scandium titanium oxide (ScTiO) (space group No. 129) by rVV10 => volume 13.5 Å³/atom
VPdAl2 (space group P4/mmm) by HSE06 hybrid DFT (remark: without LO-TO splitting) => highest zone-center phonon 368 cm-1